| Crystal | Case | Functional | Remark | Result |
|---|---|---|---|---|
| a-Ga-Zn-O (cation ratio Ga:Zn = 1:5) | metal with a share of the trapped electrons at an O vacancy holding one H (charge -1; with two electrons trapped on metals) | LAK ΔSCF on r2SCAN geometries | not checked against measurements; a learned potential made the glass; without the cell's charged background, about 0.2 eV higher per unit of positive charge; some sites may ionize in a larger cell; some sites aren't minima in HSE06; most sites are probably less stable than at charge +1 | core-level Zn 2p binding-energy shift (relative to its element's mean in the defect-free film, mean over 31 sites where that is Zn) -0.09 eV; core-level Zn 2p binding-energy shift (relative to its element's mean in the defect-free film, lowest of 31 sites where that is Zn) -0.72 eV; core-level Zn 2p binding-energy shift (relative to its element's mean in the defect-free film, highest of 31 sites where that is Zn) 0.59 eV; core-level Zn 2p binding-energy shift (relative to its element's mean in the defect-free film, mean over the 3 sites where it's bonded to 2 O) 0.07 eV; core-level Zn 2p binding-energy shift (relative to its element's mean in the defect-free film, mean over the 6 sites where it's bonded to 2 O and 1 H) 0.15 eV; core-level Zn 2p binding-energy shift (relative to its element's mean in the defect-free film, mean over the 19 sites where it's bonded to 3 O) -0.20 eV |
| amorphous In-Ga-Zn oxide (In:Ga:Zn = 1:1:4) | Zn atom (with a share of the trapped electrons; neighbours O at 2.01, 2.02 and 2.03 Å; nearest metal Zn at 2.59 Å; 4.01 Å from the defect) at interstitial H (charge -1; as a hydroxyl; nearest metals Zn at 2.3 Å, Zn at 2.5 Å, Zn at 2.5 Å, Zn at 2.6 Å and Ga at 2.9 Å) | LAK ΔSCF on r2SCAN geometries | not checked against measurements; a learned potential made the glass; it may ionize in a larger cell; metals trap two of the electrons, and in HSE06 such forms are almost never as stable as charge +1; includes a lasting rearrangement of the glass; without the cell's charged background, about 0.2 eV higher per unit of positive charge | core-level Zn 2p binding-energy shift (relative to its element's mean in the defect-free film) -0.15 eV |
| a-In-Zn-O (cation ratio In:Zn = 1:3) | Zn atom (with a share of the trapped electrons; neighbours O at 1.96, 2.01 and 2.01 Å; nearest metal Zn at 2.80 Å; 1.48 Å from the defect) at an O vacancy (charge 0; the missing O was bonded to 1 In and 3 Zn; nearest metals Zn at 1.5 Å, Zn at 1.5 Å, In at 2.1 Å, Zn at 2.5 Å and Zn at 3.0 Å) | r2SCAN ΔSCF | not checked against measurements; a learned potential made the glass; it may ionize in a larger cell | core-level Zn 2p binding-energy shift (relative to its element's mean in the defect-free film) 0.08 eV |
| amorphous In-Zn oxide (In:Zn = 1:1) | Zn atom (with a share of the trapped electrons; neighbours O at 1.92, 2.00 and 2.16 Å; nearest metal In at 2.63 Å; 1.57 Å from the defect) at an O vacancy with one H 4.1 Å away (charge -1; as H on metal; the missing O was bonded to 2 In and 2 Zn; the metals nearest to the vacant site are Zn at 1.6 Å, In at 1.8 Å, In at 2.5 Å, In at 3.1 Å and Zn at 3.3 Å) | r2SCAN ΔSCF | not checked against measurements; a learned potential made the glass; metals trap two of the electrons, and in HSE06 such forms are almost never as stable as charge +1; without the cell's charged background, about 0.2 eV higher per unit of positive charge | core-level Zn 2p binding-energy shift (relative to its element's mean in the defect-free film) 0.23 eV |
| a-In-Zn-O (cation ratio In:Zn = 1:2) | Zn atom (neighbours O at 1.94, 1.94 and 1.98 Å; H at 1.81 Å; nearest metal Zn at 2.73 Å; 1.81 Å from the defect) at an O vacancy holding one H (charge +1; as H on metal; the missing O was bonded to 4 Zn; nearest metals Zn at 1.9 Å, Zn at 1.9 Å, Zn at 2.0 Å, Zn at 2.5 Å and Zn at 3.5 Å) | LAK ΔSCF on r2SCAN geometries | not checked against measurements; a learned potential made the glass; without the cell's charged background, about 0.2 eV higher per unit of positive charge | core-level Zn 2p binding-energy shift (relative to its element's mean in the defect-free film) 0.46 eV |
| amorphous In-Zn oxide (In:Zn = 1:5) | Zn atom (neighbours O at 1.87, 1.93 and 2.15 Å; H at 1.76 Å; nearest metal Zn at 2.58 Å; 1.76 Å from the defect) at an O vacancy holding one H (charge -1; as H on metal; the missing O was bonded to 4 Zn; nearest metals Zn at 1.9 Å, Zn at 1.9 Å, Zn at 2.0 Å, Zn at 2.5 Å and In at 3.0 Å) | HSE06 ΔSCF on r2SCAN geometries | not checked against measurements; a learned potential made the glass; it may ionize in a larger cell; metals trap two of the electrons, and in HSE06 such forms are almost never as stable as charge +1; without the cell's charged background, about 0.2 eV higher per unit of positive charge | core-level Zn 2p binding-energy shift (relative to its element's mean in the defect-free film) 0.53 eV |
| a-Ga-Zn-O (cation ratio Ga:Zn = 1:2) | Zn atom (neighbours O at 1.89, 1.89, 2.13 and 2.14 Å; nearest metal Zn at 2.73 Å; 3.43 Å from the defect) at an O vacancy (charge +2; the missing O was bonded to 3 Zn; nearest metals Zn at 1.8 Å, Zn at 1.9 Å, Ga at 3.0 Å, Ga at 3.1 Å and Ga at 3.2 Å) | r2SCAN ΔSCF | not checked against measurements; a learned potential made the glass; includes a lasting rearrangement of the glass; without the cell's charged background, about 0.2 eV higher per unit of positive charge | core-level Zn 2p binding-energy shift (relative to its element's mean in the defect-free film) 0.30 eV |
| amorphous In-Ga-Zn oxide (In:Ga:Zn = 2:3:1) | Zn atom (neighbours O at 1.88, 1.90, 1.94 and 2.31 Å; nearest metal In at 3.09 Å), defect-free, quenched sample 5 | LAK ΔSCF on r2SCAN geometries | not checked against measurements; a learned potential made the glass | core-level Zn 2p binding-energy shift (relative to its element's mean in the defect-free film) 0.33 eV |